Computed values

* bulk GaSb (F-43m) in which 3.12% of the gallium sites are occupied by scandium (impurity density 5.5×10²⁰ cm⁻³), neutral dopants in a periodic supercell, lattice constants fixed at the undoped r2SCAN+rVV10 values, without SOC: r2SCAN (remark: not checked against measurements) mean energy of the Sc d level in the conduction band (above the valence band edge) 1.39 eV, bottom of the Sc d level in the conduction band (above the valence band edge) 0.95 eV, top of the Sc d level in the conduction band (above the valence band edge) 2.16 eV, filling of the Sc d level in the conduction band 0.0 %, share on Sc of the Sc d level in the conduction band 44 %